two-atom system of uncharged V and Br in free space, lowest-energy state found, with respect to the isolated atoms / scalar-relativistic CCSD(T) (remark: not checked against measurements) / E_int at R = 0.9 Å: 185.6 eV / E_int at R = 1 Å: 117.8 eV / E_int at R = 1.1 Å: 75.52 eV / E_int at R = 1.2 Å: 49.16 eV / E_int at R = 1.3 Å: 31.23 eV / E_int at R = 1.4 Å: 19.47 eV
TiN(100) (bare) versus OH-terminated a-SiO2 at 4.1 per nm², initial uptake of tricarbonyl(trimethylenemethane)ruthenium after the inhibitor butanethiol (100 Pa; a layer with a one-molecule gap in each cell wherever it stays), precursor partial pressure 10 Pa / transition-state theory on rev-vdW-DF2//r²SCAN+rVV10 (no better than guessing on published processes) (remark: this method missed its lab check on sticking probabilities; first steps on ideal surfaces, not a film's selectivity; one patch of a glass that a learned potential made; the limits are for a further step that takes 1 s or no time; the reference surface relaxed to a lower form; the slab has a lower form; this approach missed its lab check on selectivity; uptake on TiN(100) is rough) / lower limit of log10(uptake rate on TiN(100) / uptake rate on SiO2) at 250 °C: -22.7 / lower limit of log10(uptake rate on TiN(100) / uptake rate on SiO2) at 350 °C: -19.1 / log10 of the TiN(100)/SiO2 uptake rate ratio, upper limit, at 250 °C: -20.3 / log10 of the TiN(100)/SiO2 uptake rate ratio, upper limit, at 350 °C: -15.1
gas-phase reaction e + HfOCl2 → HfOCl + Cl⁺ + 2e / r²SCAN-D4//ωB97X-D3(BJ) (remark: not checked against measurements) / thermodynamic energy threshold E_thr at 0 K: 17.99 eV
reaction Ru(C6H6)(chd)* → Ru(chd)* + C6H6* on Ru(0001) precovered with 1.3 chd per nm², 1.59 nm² cell, chd: 1,3-cyclohexadiene / harmonic transition-state theory on RPBE//rev-vdW-DF2 (remark: the search may have missed a lower arrangement of the layer; the path may rise further; any barrier to entering the layer is left out; only an estimate, as no saddle converged; may be too fast, as any rise to the separated fragments isn't counted) / base-10 logarithm of the reaction probability per incident gas molecule at 300 °C, if not blocked by the layer: -23.6
AB-type thermal ALD process (A = TaF5, B = Al(CH3CH(CH2)CH3)3) for Al3Ta on Al-terminated Al3Ta(110), doses: 10 Pa for 2 s then 100 Pa for 10 s, with 5 s purges / a mean-field microkinetic model on r²SCAN+rVV10//rev-vdW-DF2 (worse than guessing on published processes) (remark: this model missed its lab check; no growth of Al3Ta, with solid AlF3 favoured; that may be false, as this functional puts deposition too far uphill; the co-reactant alone keeps depositing its own metal; not yet steady; a gap in growth may be false, as a full layer can jam in the model) / net Al GPC at 400 °C: -0.028 atoms/nm² / net Ta GPC at 400 °C: 0.00 atoms/nm²
amorphous InGaZnO_x (In/Ga/Zn molar ratio 2/1/3), O atom (bonded to 1 Ga and 3 Zn; to 2 Ga and 2 Zn without the defect; 2.61 Å from the defect) at an O vacancy (charge 0; the missing O was bonded to 1 In, 1 Ga and 2 Zn; nearest metals Ga at 1.7 Å, In at 1.9 Å, Zn at 2.0 Å, Zn at 2.6 Å and Ga at 2.8 Å) / LAK on r²SCAN geometries (remark: such values missed their lab check; a learned potential made the glass; it may ionize in a larger cell) / ¹⁷O quadrupole coupling constant (C_Q): -1.63 MHz
two-atom system of uncharged Y and Cd in free space, lowest electronic state found, classical scattering, repulsive part of the potential, vs. center-of-mass energy / scalar-relativistic ωB97M-V (remark: not checked against measurements) / momentum-transfer cross section at 100 eV: 5.07 Å² / momentum-transfer cross section at 300 eV: 3.17 Å² / momentum-transfer cross section at 1000 eV: 1.80 Å² / momentum-transfer cross section at 3000 eV: 0.955 Å²
amorphous phase of Al3O3N, one He atom, diffusion bottleneck of a single cell, in an Al5N1O4 ring, centered 1.67 Å from the closest atom of the guest-free glass, closest contact d(He–O) = 1.93 Å / r²SCAN on r²SCAN+rVV10 geometries (remark: not checked against measurements; a learned potential made the glass) / activation energy for permeation, from the gas phase to the top of the easiest path through the glass: 1.98 eV / bottleneck energy of the easiest diffusion path through the glass, relative to the most stable site: 1.58 eV
low-density a-InGaZnO4 (ρ = 4.75 g/cm³), O atom (bonded to 2 In and 1 Ga at 1.86 to 2.16 Å), pristine structure from quench run 8 / r2SCAN (remark: such values missed their lab check; a learned potential made the glass) / ¹⁷O quadrupole coupling constant (C_Q): 4.77 MHz / ηQ: 0.68
centrosymmetric orthorhombic Hf0.5Zr0.5O2 (Pbcn), zero pressure, one Hf16Zr16O64 SQS / PBEsol / short lattice constant of the pseudocubic cell: 4.944 Å / intermediate-length cell edge in the pseudocubic setting: 5.199 Å / length of the longest pseudocubic cell edge: 5.697 Å
the gas-phase reaction MoCp(allyl)(CO)2 → MoCp(CO)2 + allyl / ωB97M-V//PBE0-D3(BJ) (remark: not checked against measurements; a ground state's spin is unsure) / BDE_298: 331.8 kJ mol⁻¹ / Gibbs energy change on reaction at 298 K and 1 bar: 271 kJ mol⁻¹ / Gibbs energy change on reaction at 500 K and 1 bar: 229 kJ mol⁻¹ / Gibbs energy change on reaction at 700 K and 1 bar: 187 kJ mol⁻¹
gas-phase dissociative ionization e⁻ + SiF(NMe2)2 → SiF(NMe2) + NMe2⁺ + 2 e⁻ / PBE0-D3(BJ)//ωB97X-D3(BJ) (remark: not checked against measurements; a ground state's spin is unsure; the ion is taken intact, though it has a lower isomer) / thermodynamic energy threshold E_thr at 0 K: 10.62 eV